Mo3WO12 in P4 by DFT (PBEsol) → highest zone-center phonon frequency of the computed cell 1027 cm^-1